Formula, Space group, Functional, Density [g/cm³], Mean distance to the nearest neighbour [Å], Lattice constant a [Å], Lattice constant b [Å], Lattice constant c [Å], Mean distance from Pd to its 8 nearest neighbours [Å]
Gd3PdRh5In3, Imm2, DFT-PBEsol, 11.04, 2.842, 4.697, 14.10, 6.528, 2.875